- alpha-PbO2-type SiO2: PBEsol highest zone-centre vibration of the computed cell 901.8 cm⁻¹
- barium cobalt copper oxide (Ba4CoCuO6) (space group C2/m): r²SCAN highest zone-centre vibration of the computed cell 612.0 cm⁻¹, largest spin moment on one atom 1.685 μB
- ordered K0.75Rb0.25SrBi (space group I4mm): r²SCAN highest zone-centre vibration of the computed cell 147.4 cm⁻¹, energy of mixing from RbSrBi and KSrBi in the P4/nmm structure 0.816 meV/atom
- intermetallic Pd3Ag (space group C2/m): EAM (force field) highest zone-centre vibration of the computed cell 212.6 cm⁻¹
- mercury magnesium zinc sulfide (Hg2Mg3ZnS6) (space group Cm): HSE06 highest zone-centre vibration of the computed cell 361.1 cm⁻¹, energy of mixing from HgZn2S3 and HgMg2S3 in the R3m structure 2.908 meV/atom
- strontium calcium tin oxide (Sr2CaSnO) (space group P4/mmm): LDA highest zone-centre vibration of the computed cell 362.0 cm⁻¹
- ruthenium nickel germanide (RuNi2Ge3) (space group P4/mmm): SevenNet-0 (machine-learned potential) highest zone-centre vibration of the computed cell 214.3 cm⁻¹
- Cd3In2GaP3Se3 (space group Cm): HSE06 highest zone-centre vibration of the computed cell 347.5 cm⁻¹, energy of mixing from CdInPSe and CdGaPSe in the R3m structure -2.336 meV/atom
- sodium calcium arsenide (NaCaAs) (space group F-43m): r²SCAN highest zone-centre vibration of the computed cell 245.8 cm⁻¹
- CdCP2 (space group P21/c), at the lattice parameters of HgCP2: r2SCAN+rVV10 highest zone-centre vibration of the computed cell 1322 cm⁻¹
- cesium beryllium bromide (CsBeBr3) (space group Cmc21): PET-OMAD-S (machine-learned potential) highest zone-centre vibration of the computed cell 543.4 cm⁻¹
- SrCaTi2F10 (space group C2): HSE06 highest zone-centre vibration of the computed cell 588.3 cm⁻¹, largest spin moment on one atom 0.761 μB, energy of mixing from CaTiF5 and SrTiF5 in the C2/c structure 1.796 meV/atom
- calcium arsenide (CaAs2) (space group P21/m): PBEsol highest zone-centre vibration of the computed cell 244.3 cm⁻¹
- YSc2In3Te4S2 (space group C2): MACE-MPA-0 (machine-learned potential) highest zone-centre vibration of the computed cell 265.7 cm⁻¹
- Li2V2Se5S (space group P1): HSE06 highest zone-centre vibration of the computed cell 569.8 cm⁻¹, energy of mixing from LiVSe3 and LiVS3 in the Cm structure 3.719 meV/atom
- Ba3SiO (space group Imma): PET-OMAD-S (machine-learned potential) highest zone-centre vibration of the computed cell 314.3 cm⁻¹
- cesium potassium lead fluoride (CsKPbF6) (space group P3m1): SevenNet-0 (machine-learned potential) highest zone-centre vibration of the computed cell 465.8 cm⁻¹
- Mg3Zn3GeO8 (space group C2/m): r2SCAN+D3(BJ)-ATM highest zone-centre vibration of the computed cell 621.7 cm⁻¹, energy of mixing from Mg6GeO8 and Zn6GeO8 in the Fm-3m structure -1.859 meV/atom
- Cs2Na2OI2 (space group I4/mmm): r2SCAN+D3(BJ) highest zone-centre vibration of the computed cell 297.0 cm⁻¹
- Ca2Sn4SeS5 (space group Cmmm): PBEsol highest zone-centre vibration of the computed cell 223.7 cm⁻¹
- ordered Ba0.5Sr0.5ICl (space group R3m): SevenNet-l3i5 (machine-learned potential) highest zone-centre vibration of the computed cell 144.0 cm⁻¹
- indium bismuth telluride (InBiTe2) (space group C2/m): LDA highest zone-centre vibration of the computed cell 163.9 cm⁻¹
- Ag2SiSe3 (space group Cmc21): HSE06 highest zone-centre vibration of the computed cell 458.5 cm⁻¹
- intermetallic CoRu3 (space group P4/mmm): SevenNet-0 (machine-learned potential) highest zone-centre vibration of the computed cell 191.8 cm⁻¹
- Pb3Si2Ge (space group Cm): MACE-MPA-0 (machine-learned potential) highest zone-centre vibration of the computed cell 286.9 cm⁻¹
- intermetallic Gd3PdRh5In3 (space group Imm2): PET-OMat-S (machine-learned potential) highest zone-centre vibration of the computed cell 158.7 cm⁻¹
- Ca6Sn2NF (space group Fm-3m): PBEsol highest zone-centre vibration of the computed cell 426.6 cm⁻¹
- ordered Ba0.5Ca0.5I2 (space group Cmmm): PBEsol highest zone-centre vibration of the computed cell 179.6 cm⁻¹
- francium gold sulfide (FrAu3S2) (space group C2/m): r²SCAN highest zone-centre vibration of the computed cell 332.2 cm⁻¹
- SiGe2 (space group C2221): PBEsol highest zone-centre vibration of the computed cell 401.4 cm⁻¹, energy of mixing from Ge and Si in the P43212 structure 22.32 meV/atom
- GaTeI (space group P-1): LDA highest zone-centre vibration of the computed cell 251.7 cm⁻¹
- Mg2PbSe3 (space group C2/m): MACE-MPA-0+D3(BJ) (machine-learned potential) highest zone-centre vibration of the computed cell 311.3 cm⁻¹